First-principles data

Compound	Symmetry	Case	Theory	Cell volume per atom [Å³ per atom]
ZrTa$_2$C$_2$	Cm	no spin	DFT-r2SCAN	13.7
Sr$_3$Ta$_3$Ni$_4$	Pbcm	-	DFT-r2SCAN	25.0